Calculated properties

1. Pd2MgCa2 (100) in Immm, no. 71, 4.3 Å thick layer: r2SCAN meta-GGA mean NN distance 2.684 angstrom, film thickness (nucleus to nucleus) 3.324 angstrom, minimum nearest-neighbour distance 2.525 angstrom
2. Ga2NiRh3 in P4/mmm, no. 123, substitutional Ge on the Ga site, 1-in-8 replacement: PBEsol+DMFT largest paramagnetic-state d-shell local moment at long times 0.697 Bohr magnetons, largest equal-time local magnetic moment of any d shell 1.191 Bohr magnetons